Simulation summary

Calculations on monoclinic indium monoselenide [No. 12] (under uniaxial strain of +0.75% in the [010] direction) with PBE+D3(BJ) yield an atomic volume of 25.9 Å3/atom. Calculations on zinc blende aluminum phosphide with MACE-MPA-0 (machine-learned potential) yield an atomic volume of 20.7 Å3/atom. Calculations on ordered Si2.5Ge0.5N4 [No. 6] (under uniaxial strain of -2.4% in the [010] direction) with GFN1-xTB (tight binding) yield a hole effective mass m_h* harmonically averaged over directions of 1.911 m₀, a strain energy of 6.758 meV per atom and an applied uniaxial stress (σ > 0 for tension) of -7.863 GPa. Calculations on RuNiSi2 [No. 26] with PET-OMat-S (machine-learned potential) yield a frequency of the lowest Γ-point optical mode (negative values denote imaginary frequencies) of 137.2 cm^-1. With PBEsol, we obtain for HfTi3Si4 [Pmc21] a volumetric mass density of 5.970 g/cm³, a mean nearest-neighbour (NN) spacing of 2.485 Å, a length of lattice vector a of 3.657 Å, a unit-cell parameter b of 10.06 Å and a c-axis lattice parameter of 6.570 Å. With r2SCAN+rVV10, we obtain for mercury telluride (HgTe) [No. 194] a density of electronic states g(E) within roughly 0.2 eV on either side of the Fermi level of 0.421 states/eV per atom, a Fermi-surface average of v_F of 6.654 10⁵ m/s and an energy relative to wurtzite of 154.1 meV per atom. Calculations on LiSnBi [F-43m] with PBEsol yield a frequency of the lowest Γ-point optical mode (negative values denote imaginary frequencies) of 98.80 cm^-1. With PBE, we obtain for Ga3ScO6 [No. 8] (under 4 GPa) an electron effective mass of 0.29 m₀. With SevenNet-l3i5 (machine-learned potential), we obtain for Ti2PtCu [No. 123] an isotropic shear modulus μ (Hill approximation) of 19.41 GPa, an E_Hill of 55.89 GPa, a second-order elastic constant C11 of 155.2 GPa, a second-order elastic constant C12 of 154.2 GPa, a second-order elastic constant C13 of 145.6 GPa and a second-order elastic constant C33 of 186.8 GPa. Calculations on Sc2In2GaN5 [Cm] (+4.5% shear strain between [100] and [010]) with r2SCAN+SOC yield a calculated energy gap of 2.15 eV. With PBEsol, we obtain for PdAuSn2 [No. 164] (under uniaxial strain of -1% in the [0001] direction) an atomic volume of 20.9 Å3/atom. Calculations on ordered SnS1.5Se0.5 [No. 156] ((0001)-plane biaxial strain: -0.5%) with PET-MAD-S 1.6+D3(BJ) (machine-learned potential) yield a strain energy of 0.580 meV per atom and an average in-plane normal stress (+ tensile, − compressive) of -0.789 GPa. With GW (G0W0 from PBE), we obtain for GaScInN3 [No. 156] a calculated energy gap of 2.16 eV. With PBEsol, we obtain for GaAl3P3As [Cm] (+2% biaxial strain in the (001) plane) a hole effective mass m_h* harmonically averaged over directions of 0.258 m₀, a strain energy of 7.315 meV per atom and an average in-plane normal stress (+ tensile, − compressive) of 2.784 GPa. With LDA, we obtain for ScYAl2O6 [No. 164] (under 5 GPa) an electron effective mass of 0.46 m₀. Calculations on PbSrTi2O6 [No. 99] with PBE yield an atomic volume of 12.6 Å3/atom. Calculations on ordered Ga0.5Al0.5As [No. 156] ((0001)-plane biaxial strain: -0.8%) with PBEsol yield an ε_⊥ (normal to the (0001) plane) of 0.375 %. With HSE06@PBE, we obtain for MgSnPbBr6 [No. 149] a calculated direct band gap of 2.703 eV. With r2SCAN, we obtain for Ni3Cu3Si2 [Pmm2] an atomic volume of 11.0 Å3/atom. Calculations on MgZnSn2O6 [R3] (+1% biaxial strain in the (11-20) plane) with SevenNet-0 (machine-learned potential) yield a strain energy of 1.590 meV per atom and an average in-plane normal stress (+ tensile, − compressive) of 2.118 GPa. With PET-MAD-S 1.6 (machine-learned potential), we obtain for BaAl4 [No. 139] (under biaxial strain of +4.5% in the (001) plane, other dimensions fixed) a frequency of the lowest Γ-point optical mode (negative values denote imaginary frequencies) of 92.71 cm^-1. Calculations on ordered InP0.5As0.25Sb0.25 [No. 8] with vdW-DF yield a formation enthalpy of -0.19 eV atom⁻¹. Calculations on an atomically thin sheet of SnBi2Te4 with PBE yield a conduction band minimum below the vacuum level of 3.77 eV. Calculations on tungsten triselenide (WSe3) [No. 191] with GFN1-xTB (tight binding) yield a density of electronic states g(E) within roughly 0.4 eV on either side of the Fermi level of 0.519 states/eV per atom.